Calculated properties

Formula; Symmetry; Theory; Cell volume per atom [Å^3/atom]
LaAuGe2 (lanthanum gold germanide); P2_1/m; PBEsol; 22
PdNi2B (palladium nickel boride); Cmcm; r2SCAN; 10
ThCr2Si2-type BaRh2As2; -; PET-MAD-S 1.6 (machine-learned potential); 21
BaLaZrTiN5; I4/mmm; PBEsol; 15